First-principles data

cubic BaF2, -3% biaxial strain in the (111) plane
functional: DFT (PBEsol)
lattice parameter a: 6.102 Å
density ρ: 5.137 g/cc
mean nearest-neighbour (NN) spacing: 2.624 Å
distance from fluorine to the closest atom in its first coordination shell: 2.624 Å
maximum first-shell bond length around fluorine: 2.699 Å
relative change in the (111) interplanar spacing: 2.904 %
experiment: unstrained BaF2 (Fm-3m): density 4.9 g/cm³ (single crystal, Ce-activated); unstrained BaF2 (fluorite type, Fm-3m): a = 6.2 Å

L10 NiCu
functional: DFT (PBE)
mean carrier speed at the Fermi energy: 2.703 10⁵ m/s

AuAg2Sn (#187)
functional: MACE-MPA-0 (machine-learned potential)
lowest q = 0 optical phonon frequency ν_opt (minus sign if imaginary): 40.85 cm⁻¹

AlBNP (P3m1), +1% uniaxial strain along [11-20]
functional: PBEsol on HSE06 bands + spin-orbit coupling
μn (directional avg., T = 300 K): 336.4 cm2/V·s
electron mobility along the stress direction at 300 K: 272.6 cm2/V·s
average μe perpendicular to the stress direction at T = 300 K: 368.3 cm2/V·s
one-third of the trace of the hole mobility tensor at 300 K: 235.9 cm2/V·s
hole mobility along the stress direction at 300 K: 210.9 cm2/V·s
average hole mobility perpendicular to the stress at 300 K: 248.5 cm2/V·s